At the DFT-r2SCAN level, BaBe2Si2O7 (space group Pmn21) shows a F_vib including zero-point energy at 50 K of 98 meV/atom, a F_vib including zero-point energy at 100 K of 96 meV/atom, a F_vib including zero-point energy at 200 K of 90 meV/atom, a F_vib including zero-point energy at 298 K of 78 meV/atom, a F_vib including zero-point energy at 600 K of 13 meV/atom and a F_vib including zero-point energy at 1000 K of -125 meV/atom.

At the DFT-r2SCAN level, rhombohedral RuAgF6 (space group R-3) shows a F_vib including zero-point energy at 50 K of 50 meV/atom, a F_vib including zero-point energy at 100 K of 45 meV/atom, a F_vib including zero-point energy at 200 K of 27 meV/atom, a F_vib including zero-point energy at 298 K of 1 meV/atom, a F_vib including zero-point energy at 600 K of -119 meV/atom and a F_vib including zero-point energy at 1000 K of -336 meV/atom.

According to DFT-r2SCAN, MgCd3O4 (space group Pmmm) has a F_vib including zero-point energy at 50 K of 47 meV/atom, a F_vib including zero-point energy at 100 K of 44 meV/atom, a F_vib including zero-point energy at 200 K of 31 meV/atom, a F_vib including zero-point energy at 298 K of 9 meV/atom, a F_vib including zero-point energy at 600 K of -99 meV/atom and a F_vib including zero-point energy at 1000 K of -300 meV/atom.

According to DFT-r2SCAN, CoS2 (space group Pa-3) has a F_vib including zero-point energy at 50 K of 49 meV/atom, a F_vib including zero-point energy at 100 K of 48 meV/atom, a F_vib including zero-point energy at 200 K of 39 meV/atom, a F_vib including zero-point energy at 298 K of 20 meV/atom, a F_vib including zero-point energy at 600 K of -76 meV/atom and a F_vib including zero-point energy at 1000 K of -262 meV/atom.

At the DFT-r2SCAN level, hexagonal GaLuO3 (space group P6_3cm) shows a F_vib including zero-point energy at 50 K of 64 meV/atom, a F_vib including zero-point energy at 100 K of 63 meV/atom, a F_vib including zero-point energy at 200 K of 54 meV/atom, a F_vib including zero-point energy at 298 K of 38 meV/atom, a F_vib including zero-point energy at 600 K of -49 meV/atom and a F_vib including zero-point energy at 1000 K of -219 meV/atom.

According to r²SCAN+rVV10, trigonal GST-124 has a F_vib including zero-point energy at 50 K of 15 meV/atom, a F_vib including zero-point energy at 100 K of 7 meV/atom, a F_vib including zero-point energy at 200 K of -25 meV/atom, a F_vib including zero-point energy at 298 K of -69 meV/atom, a F_vib including zero-point energy at 600 K of -247 meV/atom and a F_vib including zero-point energy at 1000 K of -545 meV/atom.

According to r²SCAN+rVV10, SiAsSe3 (space group R-3) has a F_vib including zero-point energy at 50 K of 33 meV/atom, a F_vib including zero-point energy at 100 K of 27 meV/atom, a F_vib including zero-point energy at 200 K of 5 meV/atom, a F_vib including zero-point energy at 298 K of -28 meV/atom, a F_vib including zero-point energy at 600 K of -170 meV/atom and a F_vib including zero-point energy at 1000 K of -417 meV/atom.

At the DFT-r2SCAN level, Ba2Cu(OH)6 (space group P21/c) shows a F_vib including zero-point energy at 50 K of 154 meV/atom, a F_vib including zero-point energy at 100 K of 152 meV/atom, a F_vib including zero-point energy at 200 K of 143 meV/atom, a F_vib including zero-point energy at 298 K of 127 meV/atom, a F_vib including zero-point energy at 600 K of 50 meV/atom and a F_vib including zero-point energy at 1000 K of -99 meV/atom.

According to DFT-r2SCAN, monoclinic Bi4CaO9 (space group P2/c) has a F_vib including zero-point energy at 50 K of 53 meV/atom, a F_vib including zero-point energy at 100 K of 50 meV/atom, a F_vib including zero-point energy at 200 K of 37 meV/atom, a F_vib including zero-point energy at 298 K of 15 meV/atom, a F_vib including zero-point energy at 600 K of -90 meV/atom and a F_vib including zero-point energy at 1000 K of -287 meV/atom.

At the DFT-r2SCAN level, cubic CoFeMnSi (space group F-43m) shows a F_vib including zero-point energy at 50 K of 49 meV/atom, a F_vib including zero-point energy at 100 K of 48 meV/atom, a F_vib including zero-point energy at 200 K of 39 meV/atom, a F_vib including zero-point energy at 298 K of 20 meV/atom, a F_vib including zero-point energy at 600 K of -76 meV/atom and a F_vib including zero-point energy at 1000 K of -261 meV/atom.

At the r²SCAN+rVV10 level, monoclinic Bi2CaO4 (space group C2/m) shows a F_vib including zero-point energy at 50 K of 50 meV/atom, a F_vib including zero-point energy at 100 K of 47 meV/atom, a F_vib including zero-point energy at 200 K of 33 meV/atom, a F_vib including zero-point energy at 298 K of 10 meV/atom, a F_vib including zero-point energy at 600 K of -100 meV/atom and a F_vib including zero-point energy at 1000 K of -302 meV/atom.

At the DFT-r2SCAN level, monoclinic Cu3O2F2 (space group P2_1/c) shows a F_vib including zero-point energy at 50 K of 55 meV/atom, a F_vib including zero-point energy at 100 K of 53 meV/atom, a F_vib including zero-point energy at 200 K of 41 meV/atom, a F_vib including zero-point energy at 298 K of 21 meV/atom, a F_vib including zero-point energy at 600 K of -78 meV/atom and a F_vib including zero-point energy at 1000 K of -267 meV/atom.